PBE0-D3(BJ) on r2SCAN+rVV10 geometries predicts that one HF molecule in As<sub>2</sub>Se<sub>3</sub> (amorphous) (diffusion bottleneck in a single cell, its center 2.54 Å from the closest atom of the guest-free glass, closest contact d(H–Se) = 2.44 Å) (remark: not checked against measurements; a learned potential made the glass) has a bottleneck energy of the easiest permeation path through the glass, relative to the permeant in vacuum of 0.06 eV and a diffusion barrier (highest point on the lowest-barrier path through the glass, relative to the lowest-energy site) of 0.55 eV.